First-principles data

According to transition-state theory on HSE06-D3(BJ)//r2SCAN+rVV10, the etch step (*O)SiF3 + H2O(g) → *OH + SiF3(OH)(g) (H2O breaking the last Si-O back bond; once the site has reacted with 1 HF) on amorphous SiO2 with 4.1 OH per nm² (at a site where one Si atom starts bonded to F at 1.56, F at 1.57, F at 1.57, O at 1.59 Å, 1.45 nm² cell) (remark: r2SCAN+rVV10 missed its lab check on barriers; a higher saddle may lie on the way; one patch of a glass that a learned potential made; one site of one small amorphous model; the surface is metastable, as it has a lower form) has a log10 of the rate in s⁻¹ at which a free site reacts over the barrier with the gas at 1 Torr, 250 °C of -2.1, a log10 of the rate in s⁻¹ at which a free site reacts over the barrier with the gas at 1 Torr, 600 °C of -0.5, a log10 of the surface reaction rate constant in s⁻¹ at 25 °C, from the adsorbed state of -6.4, a log10 of the surface reaction rate constant in s⁻¹ at 250 °C, from the adsorbed state of 1.6 and a log10 of the surface reaction rate constant in s⁻¹ at 600 °C, from the adsorbed state of 5.8.
At the LAK on r2SCAN geometries level, a Ga atom (bonded to 6 O at 1.92 to 2.14 Å) in am-InGaZnO4 (defect-free quenched configuration #5) (remark: such values missed their lab check; a learned potential made the glass) shows a quadrupole interaction constant C_Q of the ⁷¹Ga nucleus of -8.8 MHz.
At the rev-vdW-DF2 level, the reaction Ru(EtCp)2* + H* → Ru(EtCp)* + EtCpH* on Ru(0001) (EtCpH: 1-ethylcyclopentadiene) (remark: this method puts whole depositions too far uphill) shows a reaction energy relative to isolated adsorbed species, without coadsorbate interactions of -1.53 eV.
According to r2SCAN+rVV10, the etch step (*Si)3Si(OH) + H2O(g) → (*Si)2Si(OH)2 + *SiH (H2O breaking the Si-Si back bond) on Si(111), with one H on each top Si atom (1.15 nm² cell) has a d(Si–O) of the new bond in the product of 1.66 Å and a d(Si–H) of the new bond in the product of 1.49 Å.